compound & space group & case & theory & remark & result \\
\hline
Pb$_2$GeSn & P-4m2 & - & DFT-LDA & - & density of states N(E) averaged over approximately E$_F$ ± 0.4 eV 0.151 states/eV per atom \\
YFeNi$_3$Pt & P-6m2 & - & DFT (PBEsol) & - & density of states N(E) averaged over approximately E$_F$ ± 0.4 eV 1.098 states/eV per atom; spin polarisation of the electronic states near the Fermi level -44.26 %; largest local magnetic moment (spin contribution) 2.627 Bohr magnetons \\
Ga2SbBi & R3m & - & PBE+D3 & - & density of states N(E) averaged over approximately E$_F$ ± 0.4 eV 0.068 states/eV per atom \\
fcc copper & - & - & rSCAN & - & density of states N(E) averaged over approximately E$_F$ ± 0.4 eV 0.279 states/eV per atom \\
HfZrMo$_2$N$_4$ & P-6m2 & 1 + 1 superlattice & WC & - & density of states N(E) averaged over approximately E$_F$ ± 0.4 eV 0.292 states/eV per atom \\
TiPtSiGe & P2$_1$ & 2 + 2 superlattice & DFT (PBEsol) & doubtful: differences from other cells or methods may come from unequal k-meshes, smearings or other settings & density of states N(E) averaged over approximately E$_F$ ± 0.4 eV 0.440 states/eV per atom \\
ThBi3 & Pm-3m & - & DFT-LDA & - & density of states N(E) averaged over approximately E$_F$ ± 0.4 eV 0.531 states/eV per atom \\
CaCdAsH & P4/mmm & 1 + 1 superlattice & DFT (PBE) & - & density of states N(E) averaged over approximately E$_F$ ± 0.4 eV 0.110 states/eV per atom \\